DFT results

DFT (LDA) gives Ca3 Mn2 O7 (space group I4/mmm) (remark: not the ground state) an electronic density of states near the Fermi level (within about 0.4 eV) of 0.363 states/eV per atom, an electron spin polarization in an energy window around E_F of 88.64 % and a largest local spin magnetic moment μ_spin of 2.487 Bohr magnetons.
DFT-HSE06 predicts that Bi2 O6 Sn1 Zr1 (space group R3) (+4.5% shear strain between [0001] and [1-100]) has an average nearest-neighbor distance ⟨d_NN⟩ of 2.147 Å, a minimum first-shell coordination distance d_min of Sn of 2.283 Å and a largest Sn–ligand distance in the first coordination shell of 2.732 Å.
vdW-DF-C09 predicts that Nb4 Ta3 W2 (space group P-3m1) (on the lattice of Nb4W2Mo3) (remark: doubtful) has an electronic density of states near the Fermi level (within about 0.2 eV) of 0.954 states/eV per atom.
DFT-PBEsol predicts that Bi2 O6 Sn1 Sr1 (space group R3) (-2.4% biaxial strain in the (10-10) plane, other dimensions held) (remark: doubtful) has a conduction-band effective mass of 0.99 mₑ.
DFT-PBEsol gives Ta2NbAsO10 (space group Cm) an average nearest-neighbor distance at the 5-coordinate As site of 1.827 Å.
BEEF-vdW gives Cu1 Ge2 Mg4 Pd1 (space group P-6m2) an electronic density of states near the Fermi level (within about 0.2 eV) of 0.375 states/eV per atom.
DFT-r2SCAN predicts that Ca1 Nb1 O6 V1 (space group Cm) (+4.5% shear strain between [010] and [100]) (remark: doubtful) has a harmonic mean of the directional hole effective masses of 3.620 mₑ.
mBJ predicts that Mg4 S1 Se2 Te1 (space group Pmm2) (at 2 GPa) has a calculated minimum direct energy gap of 3.232 eV.
DFT-HSE06 predicts that As1 Cd2 Cs4 Mg2 Sb3 (space group Fmm2) (at 1.5 GPa) has an a-axis lattice constant of 9.557 Å, a lattice parameter b of 9.586 Å, a c of 17.48 Å, a crystal density of 5.164 g/cm^3 and an average nearest-neighbor distance ⟨d_NN⟩ of 3.116 Å.
DFT-r2SCAN gives Al1 Rh1 Ru2 (space group P4/mmm) a Debye temperature derived from elastic moduli of 431.6 K.
PBEsol+DMFT gives Cl2 F2 K1 V1 (space group P4/mmm) a highest long-lived on-site d-electron moment in the paramagnetic (PM) phase of 1.985 Bohr magnetons and a largest instantaneous d-shell magnetic moment of 2.134 Bohr magnetons.
LMBJ gives Ag1 Cd1 Ga1 Se1 Te2 (space group Cc) a calculated minimum direct energy gap of 0.984 eV.
DFT-HSE06 gives Au4 B4 S1 Se6 Te1 (space group P1) a crystal density of 8.012 g/cm^3, an average nearest-neighbor distance ⟨d_NN⟩ of 2.152 Å, an a-axis lattice constant of 5.759 Å, a lattice parameter b of 5.897 Å and a c of 10.39 Å.
DFT-PBEsol gives WP4 (space group C2/c) a min. optical phonon freq. at Γ (imag. as negative) of 122.3 cm^-1.
BEEF-vdW gives Rb3NbTe4 (space group I-43m) (remark: without LO-TO splitting) an ω_max(Γ) of 237 cm^-1.
DFT-HSE06 gives CuTe (space group P4/nmm) an electronic density of states near the Fermi level (within about 0.2 eV) of 0.454 states/eV per atom and an average Fermi velocity of 6.846 10⁵ m/s.
DFT-HSE06 predicts that Fe5 Si1 Sn2 (space group Cmmm) (remark: not the ground state; doubtful: it includes the strain energy of another functional's geometry) has an enthalpy of formation of 0.47 eV per atom.
DFT-r2SCAN gives Pb1 Rb2 Te2 (space group Ibam) (remark: doubtful) a conduction-band effective mass of 0.93 mₑ.
DFT-PBEsol gives Br2 Cl4 Rb2 Te1 (space group I4/mmm) a conduction-band effective mass of 0.48 mₑ.
PET-OMAD-S (machine-learned potential) predicts that Nb1 P2 Si2 Zr1 (space group P4mm) has an enthalpy of formation of -0.86 eV per atom.
SevenNet-0 (machine-learned potential) predicts that B2 Co1 Fe2 (space group P4/mbm) (remark: doubtful: it relaxed to a cell whose proportions differ from the given one's by over 8%) has a K_0 of 255 GPa.
CHGNet 0.3.0+D3(BJ) (machine-learned potential) gives thortveitite-type Sc2Ge2O7 a mean atomic volume of 12.6 A^3/atom.
DFT-r2SCAN gives Nb2 Ta5 (space group I4/mmm) (-3% biaxial strain in the (001) plane) a mean atomic volume of 17.6 A^3/atom.
EAM (force field) gives Mo4 Ti3 (space group I4/mmm) (at 10 GPa) a mean atomic volume of 15.5 A^3/atom.